DFT results

Q: What does PBEsol give for YAuSn [P6$_3$mc] (remark: doubtful)?
A: The ρ$_{ph}$(300 K) in the ab plane is 34.26 uOhm cm, the phonon-induced electrical resistivity in the c direction at 300 K is 94.55 uOhm cm, the λ$_{ep}$ is 0.111 and the electron MFP at 300 K is 28.05 nm.